TiTaGe2Si2 (F222, #22) by PBEsol => cell volume per atom 14.9 Å3/atom
Ti4Fe8SnC3 (Pm-3m, #221) by LDA => cell volume per atom 10.2 Å3/atom